Within r²SCAN+rVV10, Nb5Mo3 in P4/mmm is found to have a DOS within ~0.2 eV of E_F of 0.813 states/eV per atom.